DFT results

Ir(111), with a quarter layer of O in fcc hollows (2×2), surface O atom (bonded to Ir, and to C of the adsorbate; 0.8 Å above the adsorbate-free surface's top heavy atom) beside intact adsorbed hexafluoroacetylacetone (enol), coverage 0.98 per nm² / r²SCAN+rVV10 (remark: a bond of the surface opens) / internuclear distance of the oxygen-iridium bond 2.05 Å / substrate–adsorbate bond distance d(O–C) 1.33 Å